Calculated properties

Formula  Case  Method  Remark  Binding energy versus interstitial H 4.1 Å into amorphous SiO2, positive if bound, p-type limit with EF at the a-InGaZnO4 VBM [eV]  Eb(H) referenced to H interstitial 4.1 Å inside a-SiO2, bound > 0, EF = EC of a-InGaZnO4 [eV]
V_O + H near the interface of a-SiO2 on a-InGaZnO4  0.8 Å into the amorphous InGaZnO4 from interface 1  HSE06  one site in one model; a lower structure may be missing; the passivant doesn't stay bonded at the defect; includes a wider rearrangement of the stack; not checked against measurements  1.12  1.12